crystal, symmetry, method, result
Eu2OI2, Ibam, r2SCAN+rVV10, G 12.4 GPa; Young's modulus E 32.9 GPa; Poisson ratio 0.33; ρ_calc 6.42 g cm⁻³; bulk modulus (K) 30.7 GPa; elastic anisotropy index Aᵁ 2.4
YScNiZn, F-43m, r2SCAN, 3d-projected electron count per Zn site in the occupied bands 9.9; normalized first moment of the occupied Zn 3d projected density of states about EF -7.42 eV
YbSn, P4/mmm, r2SCAN, ε′(633 nm) -3.4; imaginary part of the dielectric function at 633 nm 13
CaNi2B, P6_222, r2SCAN, hyperbolic window width 0.00 eV; average interband ε₂ between 800 and 2500 nm 40
NaAl2Br8, C2/m, HSE06, magnitude of the largest Br magnetic moment within atomic spheres 0.17 μ_B
Cs2ScPu3O12, R-3m, HSE06, "calculated smallest direct band-gap energy Eg,dir 2.48 eV"
Nb14WPt, Cmmm, r2SCAN, unscreened intraband plasma energy 5.76 eV; lowest bare plasma energy over all polarisations 5.05 eV; lowest plasmon energy ħω_pl 11.24 eV; plasmonic FOM (−Re ε/Im ε) at 633 nm 0.33; absorptance averaged over the solar spectrum in the opaque limit 31 %; fraction of daylight transmitted by a 10-nm-thick film 18 %
MgMnSc2O6, R-3, r2SCAN+U, 3d-projected electron count per Mn site in the occupied bands 4.8; DOS-weighted average of E − E_VBM over occupied Mn 3d states -3.56 eV; 3d-projected electron count per Sc site in the occupied bands 1.2; DOS-weighted average of E − E_VBM over occupied Sc 3d states -2.43 eV; 2p-projected electron count per O site in the occupied bands 5.1; DOS-weighted average of E − E_VBM over occupied O 2p states -2.07 eV